WMoO4 [Cmmm], (010) surface, 7.0 Å film
functional: GGA-PBEsol
nearest-neighbor distance averaged over all atoms: 1.930 angstrom
geometric slab thickness excluding atomic radii: 6.803 angstrom
shortest interatomic distance: 1.854 angstrom

AuCuSn<sub>2</sub> [P-3m1, No. 164], (11-20) facet, 6.3 Å film
functional: GGA-PBEsol
nearest-neighbor distance averaged over all atoms: 2.648 angstrom
geometric slab thickness excluding atomic radii: 4.214 angstrom
shortest interatomic distance: 2.615 angstrom